Calculated properties

SiAs4Se8 (F-43m); the study of doping limits (r2SCAN+rVV10, against HSE06's band edges); CBM energy minus n-type Fermi-level pinning energy 0.36 eV; lowest Fermi level attainable by p-type doping, referenced to the VBM -0.07 eV
stannite Cu2CdGeTe4; the study of doping limits (r2SCAN+rVV10, against HSE06's band edges); CBM energy minus n-type Fermi-level pinning energy 0.23 eV; lowest Fermi level attainable by p-type doping, referenced to the VBM -0.11 eV
Ge4Se3S (Pm, no. 6); the study of doping limits (r2SCAN+rVV10, against HSE06's band edges); CBM energy minus n-type Fermi-level pinning energy 0.58 eV; lowest Fermi level attainable by p-type doping, referenced to the VBM -0.37 eV
Y2CS (R-3m, no. 166); the study of doping limits (r2SCAN, against HSE06's band edges); CBM energy minus n-type Fermi-level pinning energy -1.40 eV
BaSm2Te4 (Pnma, no. 62); the study of doping limits (r2SCAN+rVV10, against HSE06's band edges); CBM energy minus n-type Fermi-level pinning energy -0.72 eV; lowest Fermi level attainable by p-type doping, referenced to the VBM -0.40 eV
Hg2GeSiP4 (I-4, no. 82); the study of doping limits (r2SCAN+rVV10, against HSE06's band edges); CBM energy minus n-type Fermi-level pinning energy 0.23 eV; lowest Fermi level attainable by p-type doping, referenced to the VBM 0.17 eV; doping limit (lesser of n-type and p-type) 0.17 eV
MgB2C2 (Ibam, no. 72); the study of doping limits (r2SCAN, against HSE06's band edges); CBM energy minus n-type Fermi-level pinning energy -0.51 eV
LiGeTaO5 (C2/c, no. 15); the study of doping limits (r2SCAN, against HSE06's band edges); CBM energy minus n-type Fermi-level pinning energy 1.57 eV
MgInGaTe4 (I-4, no. 82); the study of doping limits (r2SCAN, against HSE06's band edges); CBM energy minus n-type Fermi-level pinning energy 0.64 eV; lowest Fermi level attainable by p-type doping, referenced to the VBM 0.75 eV; doping limit (lesser of n-type and p-type) 0.64 eV
scheelite-type silver pertechnetate (I41/a, no. 88); the study of doping limits (r2SCAN, against HSE06's band edges); CBM energy minus n-type Fermi-level pinning energy 0.06 eV
Cu2MgSiSe3S (Cm, no. 8); the study of doping limits (r2SCAN, against HSE06's band edges); CBM energy minus n-type Fermi-level pinning energy 1.27 eV; lowest Fermi level attainable by p-type doping, referenced to the VBM 0.13 eV
Ga2GeTe (I-42d, no. 122); the study of doping limits (r2SCAN, against HSE06's band edges); CBM energy minus n-type Fermi-level pinning energy 0.28 eV; lowest Fermi level attainable by p-type doping, referenced to the VBM -0.15 eV
Nd2W3O12 (Pbcn); the study of doping limits (r2SCAN, against HSE06's band edges); CBM energy minus n-type Fermi-level pinning energy 1.01 eV
lithium antimonate (LiSbO3) (Pnna, no. 52); the study of doping limits (r2SCAN, against HSE06's band edges); CBM energy minus n-type Fermi-level pinning energy -0.20 eV; lowest Fermi level attainable by p-type doping, referenced to the VBM 1.66 eV
CdGa2Se2S2 (C2); the study of doping limits (r2SCAN, against HSE06's band edges); CBM energy minus n-type Fermi-level pinning energy 0.178 eV; lowest Fermi level attainable by p-type doping, referenced to the VBM 0.81 eV
Ag2BeSiS4 (I-4, no. 82); the study of doping limits (r2SCAN, against HSE06's band edges); CBM energy minus n-type Fermi-level pinning energy 1.68 eV; lowest Fermi level attainable by p-type doping, referenced to the VBM 0.20 eV; larger of the n-type and p-type doping limits 1.68 eV